We ran DFT-HSE06 on ordered Hg0.5Zn0.5Te (space group P-4m2) and found that its lowest optical phonon at the zone centre (negative if imaginary) is 21.94 cm⁻¹.
We ran LDA+SOC on CaO2 (calcium oxide) (space group Cmcm) and found that its lowest optical phonon at the zone centre (negative if imaginary) is -37.19 cm⁻¹.
We ran DFT-PBEsol on ordered In0.4Ga0.6Sb (space group I-4m2) and found that its lowest optical phonon at the zone centre (negative if imaginary) is 32.86 cm⁻¹.
When Ti3PbB (space group Pm-3m) is calculated with DFT-r2SCAN, the lowest optical phonon at the zone centre (negative if imaginary) is 136.1 cm⁻¹.
We ran DFT-r2SCAN on Zr2N (zirconium nitride) (space group I4_1/amd) (+4.5% biaxial strain in the (001) plane, other dimensions held) and found that its lowest optical phonon at the zone centre (negative if imaginary) is 147.4 cm⁻¹.
We ran DFT-r2SCAN on monoclinic V6C5 (space group C2/m) and found that its lowest optical phonon at the zone centre (negative if imaginary) is 231.6 cm⁻¹.
We ran DFT-PBEsol on Sc2AsBi (space group P6_3/mmc) (at 1.5 GPa) and found that its lowest optical phonon at the zone centre (negative if imaginary) is 60.13 cm⁻¹.
When Sc3TiSn2N2 (space group P3m1) is calculated with DFT-PBEsol, the lowest optical phonon at the zone centre (negative if imaginary) is 65.13 cm⁻¹, the resistivity from phonons at 300 K (in the basal plane) is 12.28 μΩ cm, the resistivity from phonons at 300 K (along c) is 77.61 μΩ cm, the electron-phonon coupling constant λ is 0.230 and the electrons' mean free path at 300 K is 10.65 nm.
We ran DFT-PBEsol on the Ag-Ir compound AgIr7 (space group P4/mmm) (-1.5% biaxial strain in the (110) plane, other dimensions held) and found that its lowest optical phonon at the zone centre (negative if imaginary) is 55.89 cm⁻¹.
When the Ru-Rh-Ni-Al compound RuRhNiAl3 (space group P4mm) is calculated with SevenNet-l3i5 (machine-learned potential), the lowest optical phonon at the zone centre (negative if imaginary) is 90.15 cm⁻¹.
We ran DFT-PBEsol on the Hf-Ti-Ru-Al compound HfTi2Ru3Al6 (space group Imm2) and found that its lowest optical phonon at the zone centre (negative if imaginary) is 79.54 cm⁻¹.
When the Nb-Al compound NbAl2 (space group Cmmm) is calculated with PET-OMat-S (machine-learned potential), the lowest optical phonon at the zone centre (negative if imaginary) is 163.9 cm⁻¹.